Computed values

Calculations on the dissociative attachment process e + BeCl2 → Cl + BeCl⁻ in the gas phase with CCSD(T)//ωB97X-D3(BJ) (remark: not checked against measurements) yield a thermodynamic threshold energy at 0 K of 4.35 eV.